Computed values

formula; symmetry; theory; energy relative to the composition-weighted average of Cd4ZnS4Te and Cd4ZnSe4Te in their Imm2 forms [meV atom⁻¹]
Cd4ZnSe3STe; C2; SevenNet-0 (machine-learned potential); 2.479